Calculated properties

Formula & Symmetry & Functional & Result \\
\hline
Na₄NbO₅ & #2 & r2SCAN & G-modulus 42 GPa; tensile modulus 103 GPa \\
Be₃Al₂C₃ & #166 & r2SCAN+rVV10 & calculated density 2.75 g/cm3; cohesive energy (E_coh) 5.50 eV/atom \\
Cu₃MoO₆ & #205 & r2SCAN & calculated VBM–CBM gap 1.10 eV \\
NiPd₆Sb (101) & #129 & r2SCAN & work function φ 4.68 eV \\